{"compound": "ordered CdS0.8Se0.2", "space_group": "I-4", "method": "HSE06", "mean atomic volume [Å³ per atom]": 26.2}
{"compound": "LuSc2CuO6", "space_group": "P-1", "method": "HSE06", "mean atomic volume [Å³ per atom]": 11.4}
{"compound": "Ni2AuSn4", "space_group": "R-3m", "method": "SevenNet-0 (machine-learned potential)", "mean atomic volume [Å³ per atom]": 20.5}
{"compound": "CoCrP2", "space_group": "P21/m", "method": "r2SCAN", "mean atomic volume [Å³ per atom]": 11.6}
{"compound": "Y6AsBi5", "space_group": "C2/m", "method": "PBEsol", "mean atomic volume [Å³ per atom]": 29.1}
{"compound": "CoAg2Al2", "space_group": "R3m", "method": "EAM (force field)", "mean atomic volume [Å³ per atom]": 15.6}
{"compound": "ordered In0.5Ga0.5S0.5Se0.5", "space_group": "Cm", "method": "r²SCAN+D3(BJ)", "mean atomic volume [Å³ per atom]": 24.1}
{"compound": "W3Cu2Al4", "space_group": "C2/m", "method": "SevenNet-l3i5 (machine-learned potential)", "mean atomic volume [Å³ per atom]": 14.5}
{"compound": "MgAgPdZn", "space_group": "Pmmm", "method": "r2SCAN", "mean atomic volume [Å³ per atom]": 15.6}
{"compound": "La2Fe2O3S2", "space_group": "I4/mmm", "method": "r2SCAN", "mean atomic volume [Å³ per atom]": 16.2}
{"compound": "Ru2NiAl2", "space_group": "I4mm", "method": "PBEsol", "mean atomic volume [Å³ per atom]": 12.7}
{"compound": "Ag2Cu5", "space_group": "I4/mmm", "method": "PET-OMat-S (machine-learned potential)", "mean atomic volume [Å³ per atom]": 13.5}
{"compound": "HfNb2Al4", "space_group": "I4/mmm", "method": "BEEF-vdW", "mean atomic volume [Å³ per atom]": 17.5}
{"compound": "ordered ZnSe0.5S0.5", "space_group": "R3m", "method": "HSE06", "mean atomic volume [Å³ per atom]": 21.5}
{"compound": "Ni4Ag5", "space_group": "I4/mmm", "method": "SevenNet-l3i5 (machine-learned potential)", "mean atomic volume [Å³ per atom]": 15.1}
{"compound": "Si3Ge5", "space_group": "Amm2", "method": "r2SCAN", "mean atomic volume [Å³ per atom]": 22.9}